DFT results

Crystal; Theory; Remark; Result
cubic SmRh(110) covered by cubic ScAl3(110), lattice match 2; r2SCAN+rVV10; -; "work per unit area to separate the interface into two free surfaces 2.93 J/m²; shortest distance across the interface 2.38 Å; work function difference (ScAl3 minus SmRh) 0.698 eV"
Fm-3m Ni(110) on Pm-3m NiAl(110); r2SCAN+rVV10; -; "work per unit area to separate the interface into two free surfaces 3.70 J/m²; shortest distance across the interface 2.30 Å; work function difference (Ni minus NiAl) -0.586 eV"
orthorhombic SrNb6O16(010) covered by orthorhombic ScGe(010); r2SCAN+rVV10; this method failed a lab check: work of separation; work per unit area to separate the interface into two free surfaces 2.27 J/m²
tetragonal AlInAs2(100) [zincblende (110)] covered by TiO2(101) [I4_1/amd]; r2SCAN+rVV10; -; "work per unit area to separate the interface into two free surfaces 0.517 J/m²; shortest distance across the interface 1.78 Å; interface dipole potential 0.428 eV"